Simulation summary

Compound; Space group; System; Theory; Remark; Result
AuCu2Zn(110) slab; Pmm2; film 4.3 angstroms in thickness; r2SCAN; doubtful; density of electronic states g(E) within roughly 0.2 eV on either side of the Fermi level 0.323 states/eV per atom
LaPd6Te2; I4mm; -; BEEF-vdW; -; density of electronic states g(E) within roughly 0.2 eV on either side of the Fermi level 0.489 states/eV per atom
VPtSe3Te; Pm; free-standing 2D crystal, number of layers: 2; LDA; -; "density of electronic states g(E) within roughly 0.2 eV on either side of the Fermi level 0.444 states/eV per atom; near-EF spin polarization 64.95 %; largest local spin magnetic moment μ_spin 0.927 μ_B"
Mg2CuAl(11-20) slab; P63/mmc; film 10.9 angstroms in thickness; PBEsol; -; density of electronic states g(E) within roughly 0.2 eV on either side of the Fermi level 0.350 states/eV per atom